At the DFT-LDA level, a S_{As} center in B3 aluminum arsenide (1 of 16 replaced) (remark: doubtful) shows a total magnetization of the cell of 0.000 μ_B and a maximum local spin moment of 0.000 μ_B. According to DFT (PBE), a neutral Cu interstitial in Pb2SnO3 [P21/m] (24-atom cell) (remark: doubtful) has a total magnetization of the cell of 0.000 μ_B and a maximum local spin moment of 0.000 μ_B. According to DFT-LDA, a neutral V_{Ti} center in TiBrCl [P4/nmm, #129] (periodic cell with 24 atoms) has a total magnetization of the cell of 12 μ_B and a maximum local spin moment of 1.324 μ_B. According to r2SCAN meta-GGA, a neutral V_{Ge} center in β-germanium nitride [P6_3/m, #176] (periodic cell with 28 atoms) has a total magnetization of the cell of 4 μ_B and a maximum local spin moment of 0.809 μ_B. According to DFT (PBEsol), Bi substituting for Si in SiGe3C4 [P-43m] (1 in 4) (remark: doubtful: the moment doesn't fit the electron count, so bands are partly filled on this k-mesh) has a total magnetization of the cell of 0.777 μ_B and a maximum local spin moment of 0.074 μ_B. At the LAK level, a neutral V_{N} center (next to 3 Al and 1 Ga) in GaAlN2 [R3m, #160] (periodic cell with 28 atoms) shows a total magnetization of the cell of 1 μ_B and a maximum local spin moment of 0.221 μ_B. At the r2SCAN meta-GGA level, a Si_{N} center in wurtzite indium nitride (1 of 18 replaced) shows a total magnetization of the cell of 1.074 μ_B and a maximum local spin moment of 0.172 μ_B. According to PBE+D3(BJ), a N_{O} center (next to 3 Cd and 1 Sn) in CdSnO3 (cadmium metastannate) [C2/m, #12] (N doping level: 16.7%) has a total magnetization of the cell of 1 μ_B and a maximum local spin moment of 0.294 μ_B. At the DFT (PBEsol) level, a neutral Al vacancy in Ga3AlN4 [P-43m] (32-atom cell) shows a total magnetization of the cell of 3 μ_B and a maximum local spin moment of 0.452 μ_B. At the revPBE level, a neutral V_{Mg} center in Mg2ZnO3 [P-3m1, #164] (periodic cell with 24 atoms) shows a total magnetization of the cell of 2 μ_B and a maximum local spin moment of 0.270 μ_B. According to r2SCAN meta-GGA, a neutral Vac_{Li} center (site 1 of 2) in Li3VO4 (lithium orthovanadate) [Pmn2_1, #31] (periodic cell with 32 atoms) has a total magnetization of the cell of 1 μ_B and a maximum local spin moment of 0.191 μ_B. According to PBE+D3(BJ), a neutral Al vacancy (site 2 of 2) in InAlAs2 [Ima2] (32-atom cell) (remark: doubtful) has a total magnetization of the cell of 0.399 μ_B and a maximum local spin moment of 0.054 μ_B.